Calculated properties

- orthorhombic Sn₂STe [Pmc2₁]: PET-OMAD-S (machine-learned potential) atomic volume 27.6 A^3/atom
- BePbZn6S8 [Cm]: HSE unit-cell parameter a 25.56 Å, unit-cell edge length b 3.811 Å, lattice parameter c 6.811 Å